Calculations on the HgMoO4(100) surface in C2/c (on: cation) with r²SCAN+U yield an adsorption energy of H2O on a metal or metalloid ion of -0.65 eV.

With r²SCAN, we obtain for BaHfN2 in Pna21 a volume of 19.8 Å³ per atom.

Calculations on the CsTaWO5F2(100) surface in Cm with r²SCAN+rVV10 (remark: may be polar) yield a surface energy of 1.01 J/m².

With r²SCAN, we obtain for ThNiGe2 in Cmcm a volume of 18.6 Å³ per atom.

Calculations on Fe3Ga2 in C2/m with r²SCAN yield a bulk modulus of 143 GPa.

With r²SCAN+rVV10, we obtain for VMoO5 in P4/n a shear modulus of 36 GPa and a Young's modulus of 81 GPa.

Calculations on the Hf7Pd35Te12(001) surface in I4/mmm with r²SCAN yield a work function of 4.54 eV.

With r²SCAN+rVV10, we obtain for the Zn3In2GaAs3Te3(001) surface in Pmm2 a surface energy of 0.69 J/m².